1. MnFe6Ga6 in Immm, single copper impurity atom: r2SCAN meta-GGA (remark: it replaces Fe) heat of solution at saturation 0.53 eV, change of volume 1.6 Å³ per solute atom
2. Na2Pd(OH)6 in P-3: r2SCAN+rVV10 layer strain when freed -1.3 %, layer spacing in the crystal 4.56 Å, shortest contact between layers 1.87 Å
3. LiYbCu2P2 in P-3m1: r2SCAN meta-GGA net magnetic moment 0.00 μB/atom
4. Sc4PtZn2Ga in R-3m, (11-20) slab, top layer Sc4PtZn2Ga, then Sc4PtZn2Ga: r2SCAN meta-GGA outer atoms move out from slab middle (Sc) 0.05 Å, outer atoms move out from slab middle (Pt) -0.36 Å, outer atoms move out from slab middle (Zn) -0.01 Å, outer atoms move out from slab middle (Ga) 0.10 Å